DFT results

formula & case & method & remark & isotropic ⁷Li hyperfine coupling a [MHz] & axial ⁷Li hyperfine coupling b (A∥ = a + 2b) [MHz] & quadrupole coupling eQVzz/h of ⁷Li [MHz] & net spin on the atom (in its Voronoi cell) [electrons] \\
\hline
rocksalt MgO & Li at the Mg position, charge 0, spin 1/2, about C4v symmetry, nucleus: Li with 6 O at 1.97 to 2.30 Å, part of the defect, 2.3 Å from the atom with the most spin & r2SCAN on HSE06 geometries & HSE06, which gave the structure, may spread the hole too far & -2.98 & 1.06 & 0.01 & -0.001 \\